First-principles data

AlAuTe2 (#9) by r2SCAN + spin-orbit coupling → energy separation of the spin-split valence bands 8 meV, k-linear spin-splitting coefficient of the valence band 0.20 eV Å, spin-splitting energy ΔE (CB) 0.00 meV, CB spin-splitting coefficient α 0.11 eV Å
TaYbNa5P4 (#9) by DFT-r2SCAN → volume 23.7 Å3/atom
NpCe2Na3S6 (#12) by r2SCAN shifted to the HSE06 gap → theoretical absorption onset relative to the band gap 0.18 eV, optical absorption edge at 10 μm⁻¹ (direct transitions only) 2.89 eV, α_direct at λ = 589 nm 0.00 per μm, maximum theoretical PV efficiency for a 0.5-micrometer-thick absorber (direct absorption only) 15.8 %
CrInCl6 (#5) by r2SCAN+U+rVV10 → volume 24.3 Å3/atom
LaYO2CN2 (#156) by DFT-r2SCAN → volume 15.3 Å3/atom
SnPd12Y3 (#123) by DFT-r2SCAN → mean imaginary part of the interband dielectric function from 800 to 2500 nm 23
NiZrHfAs (#11) by DFT-r2SCAN → zz component of the Hf electric-field-gradient tensor in its principal axis system -8.42 ×10²¹ V/m², Hf-site field-gradient asymmetry parameter 0.56, Hf quadrupolar coupling magnitude 686 MHz, highest nuclear quadrupole resonance frequency of hafnium 142 MHz, zz component of the Zr electric-field-gradient tensor in its principal axis system -2.43 ×10²¹ V/m², Zr-site field-gradient asymmetry parameter 0.25
CrMoB2 (#119) by DFT-r2SCAN → ρλ along the worst axis 33.3 ×10⁻¹⁶ Ω m²
VI3 (#15) by r2SCAN+U+rVV10 shifted to the HSE06 gap → theoretical absorption onset relative to the band gap 0.20 eV, optical absorption edge at 10 μm⁻¹ (direct transitions only) 1.96 eV, α_direct at λ = 589 nm 7.0 per μm, maximum theoretical PV efficiency for a 0.5-micrometer-thick absorber (direct absorption only) 23.5 %
Yb6Cl13 (#15) by DFT-r2SCAN → volume 24.3 Å3/atom
LaScSe2 (R3m) by DFT-r2SCAN → average net Bader charge per La atom 1.26 e, average net Bader charge per Sc atom 1.64 e, average net Bader charge per Se atom -1.45 e
Co5GaB2 (Immm) by DFT-r2SCAN → shortest Co–B distance 2.03 Å, shortest Co–Ga distance 2.48 Å